Computed values

formula & symmetry & system & method & work function Φ [eV] \\
\hline
(021) La3PdCu3 surface & Cmcm & - & r²SCAN & 2.68 \\
(11-20) HfZr2 surface & P6/mmm & - & r²SCAN & 4.24 \\
(211) Heusler Ni2NbAl surface & - & no spin & r²SCAN & 4.12 \\
(001) La2SnTe surface & C2/c & - & r2SCAN+rVV10 & 3.63 \\
WGe2 & Pnma & (113) surface & r²SCAN & 4.54 \\
(100) DyRh2P2 surface & P4/nmm & - & r²SCAN & 4.22 \\
(011) CrB-type HfAl surface & - & - & GGA-PBEsol & 3.93 \\
Hf3AlC & Cmcm & (010) surface & r²SCAN & 3.93 \\